Calculated properties

RbKAuP [P21/m] by PET-OMAD-S (machine-learned potential) -> Voigt–Reuss–Hill shear modulus 9.21 GPa, modulus of elasticity (Hill average) 24.09 GPa, VRH Poisson's ratio 0.308, polycrystalline longitudinal elastic wave velocity vl 2.550 km/s, speed of sound (shear waves, polycrystal) 1.344 km/s, Debye temperature from elastic wave velocities 146.1 K
Al₂RuPt [Fm3̄m, cubic] by PBEsol -> ρ(300 K) 5 micro-ohm cm